## VS2, sheet, +2.4% biaxial strain in its plane
r2SCAN meta-GGA results
remark: doubtful
work function φ: 5.54 eV

## CoSe, nanosheet
DFT (PBE) results
work function φ: 4.19 eV

## Mn₂AsPSe₆, nanosheet
r2SCAN+rVV10 results
work function φ: 5.07 eV

## ReMoNb₂SeS₇, nanosheet, biaxially strained in plane by +3%
DFT (PBEsol) results
remark: doubtful
work function φ: 5.52 eV

## HfVS₂Se₂, nanosheet, uniaxial Δa/a_0 = +1%, with a the shortest lattice vector
PW91 results
remark: doubtful
work function φ: 5.44 eV

## GaAuSeTe, nanosheet
DFT (PBE) results
remark: doubtful
work function φ: 4.71 eV

## SnGe₂TeS₂Se₃, nanosheet
DFT (PBE) results
remark: doubtful
work function φ: 5.55 eV

## FeSe, nanosheet
DFT (PBE) results
remark: doubtful
work function φ: 4.40 eV

## CuSnO₂, nanosheet
PBE+D3 results
work function φ: 5.06 eV

## Ga₂Hg₂SSe₃, nanosheet, constrained to the In₂Ga₂SSe₃ lattice
r2SCAN meta-GGA results
remark: doubtful
work function φ: 6.24 eV

## WTaS₄, nanosheet, biaxially strained in plane by +3.6%
DFT (PBE) results
work function φ: 5.93 eV

## C, nanosheet
DFT-LDA results
work function φ: 4.65 eV

## TaWSe4, sheet, +4.8% uniaxial strain along a shortest lattice vector
DFT (PBEsol) results
work function φ: 5.41 eV

## MoWSe₄, nanosheet
PBEsol+SOC results
work function φ: 5.11 eV

## GeSSe, sheet, -1% biaxial strain in its plane
PBE+D3(BJ) results
remark: doubtful
work function φ: 5.76 eV

## Cr3CoS4Br4, sheet
DFT (PBE) results
work function φ: 5.71 eV

## MoReSe4, sheet
RPBE results
work function φ: 4.21 eV

## NbCrSe₄, nanosheet
DFT (PBE) results
work function φ: 5.17 eV

## Y₂C₂IBr, nanosheet, uniaxial Δa/a_0 = +2%, with a the shortest lattice vector
DFT (PBE) results
remark: doubtful
work function φ: 4.50 eV

## VOBr, nanosheet, biaxially strained in plane by +4%
revPBE results
work function φ: 5.30 eV

## Cr₃Se₄, nanosheet, uniaxial Δa/a_0 = +2%, with a the shortest lattice vector
DFT-LDA results
work function φ: 5.18 eV

## Ti₃S₂Se₄, nanosheet
DFT-LDA results
work function φ: 5.64 eV

## FeS, sheet, on the lattice of FeSe
DFT (PBEsol) results
remark: doubtful
work function φ: 4.94 eV

## FeOCl, nanosheet
DFT (PBEsol) results
remark: not the ground state
work function φ: 6.31 eV